Zr3Ti3GaSb2 (No. 189) | r2SCAN | reflectance at 589 nm: 49.97 % | refractive index at 589 nm: 2.639 | extinction coefficient at 589 nm: 2.803 | refractive index at 193 nm: 2.036 | extinction coefficient at 193 nm: 2.225
Ti3CoAl8 (No. 10) | r²SCAN+rVV10 | density of states within about 0.4 eV of the Fermi level: 0.451 states/eV per atom
Y2CrMoCSi2 (Cm) | optPBE-vdW | density of states within about 0.2 eV of the Fermi level: 0.357 states/eV per atom
SrGaAlSe4(101) surface (No. 125), 9.6 Å film | r²SCAN+rVV10 | surface energy: 0.73 J/m²